Computed values

Task: estimate the r2SCAN meta-GGA result for Sc2BiS (space group R-3m).
Answer: rigidity modulus 48.1 GPa, modulus of elasticity in tension 120 GPa, Poisson ratio 0.25, density 6.26 g/cc, B 80.0 GPa and universal anisotropic index 0.63

Task: estimate the r2SCAN+rVV10 result for tetragonal ZrPTe (space group P4/nmm).
Answer: interband contribution to ε_2 at 3 eV 17 and interband contribution to ε_2 at 5 eV 12

Task: estimate the r2SCAN meta-GGA result for Ba2Pd6InSi (space group R-3m).
Answer: plasma frequency 2.08 eV, Fermi-surface rms average of v_F 1.99 ×10⁵ m/s, bulk resistivity × electron mean free path 31.2 ×10⁻¹⁶ Ω m², smallest principal plasma frequency 1.73 eV, ω_p,max 2.24 eV and ρλ along the most favorable axis 28.7 ×10⁻¹⁶ Ω m²

Task: estimate the r2SCAN+rVV10 result for TlInGa2I8 (space group I-4m2).
Answer: average QTAIM atomic volume of Tl 31.2 Å^3, average QTAIM atomic volume of In 29.7 Å^3, average QTAIM atomic volume of Ga 15.4 Å^3 and average QTAIM atomic volume of I 51.7 Å^3

Task: estimate the r2SCAN meta-GGA result for hexagonal Cu2Rh3Y (space group P6/mmm).
Answer: width of the hyperbolic frequency range 0.00 eV and average interband ε₂ between 800 and 2500 nm 61

Task: estimate the r2SCAN+SOC result for Cr2ZrO8 (space group Pmn21).
Answer: valence-band spin splitting 0.00 meV and spin splitting of the conduction band 13 meV

Task: estimate the r2SCAN+rVV10 shifted to the HSE06 gap result for monoclinic C5H11NO5 (space group Cc).
Answer: index of refraction along b at a wavelength of 589 nm 1.57, index of refraction at 20° to the a-axis for a wavelength of 589 nm 1.58 and n at 589 nm along the indicatrix axis 43° from the crystallographic c axis 1.60

Task: estimate the r2SCAN meta-GGA result for tetragonal Sn3CuPt4La2 (space group P-4m2).
Answer: principal EFG component V_zz at the La site -3.16 ×10²¹ V/m², lanthanum electric field gradient (EFG) asymmetry parameter 0.33, abs(C_Q) for La 15.7 MHz, max. NQR freq. (La) 3.34 MHz, principal EFG component V_zz at the Cu site 2.63 ×10²¹ V/m² and copper electric field gradient (EFG) asymmetry parameter 0.00

Task: estimate the r2SCAN meta-GGA result for tetragonal Ir4NbY2Ge3 (space group P-4m2).
Answer: plasma frequency 2.35 eV, Fermi-surface rms average of v_F 2.66 ×10⁵ m/s, bulk resistivity × electron mean free path 26.1 ×10⁻¹⁶ Ω m², smallest principal plasma frequency 1.48 eV, ω_p,max 2.68 eV and ρλ along the most favorable axis 20.4 ×10⁻¹⁶ Ω m²

Q: What does r2SCAN meta-GGA give for tetragonal Pt6NiV (space group P4/mmm)?
A: The largest spin magnetic moment in an atom-centered sphere is 1.27 Bohr magnetons.

Q: What does r2SCAN meta-GGA give for rhombohedral Sn6AuPd3 (space group R-3m)?
A: The D(E_F) with spin-orbit interaction is 0.34 per eV per atom.

Task: estimate the r2SCAN meta-GGA result for cubic Sc4Si3 (space group I-43d).
Answer: interband contribution to ε_2 at 0.5 eV 25, interband contribution to ε_2 at 0.75 eV 34, interband contribution to ε_2 at 1 eV 44, interband contribution to ε_2 at 1.25 eV 34, interband contribution to ε_2 at 1.5 eV 23 and interband contribution to ε_2 at 2 eV 17